Simulation summary

Compound; Space group; System; Method; Formation energy E_f [eV]
intermetallic Ca₂Ag₇Al₃; P2/m; neutral Ag_Al (next to 7 Ag and 1 Al), 24-atom simulation cell, with respect to the elemental phases; PET-OMat-S (machine-learned potential); 0.45